Simulation summary

r²SCAN run on monoclinic CN2NbW2 [Cm, #8], ordered Cm structure with 67% unlike-atom pairs finished: calculated density = 12.36 g/cm3, average nearest-neighbor distance ⟨dNN⟩ = 2.047 Å, a = 10.35 Å, cell length b = 5.747 Å, c = 5.234 Å, interaxial angle β in the conventional cell = 120.3 degrees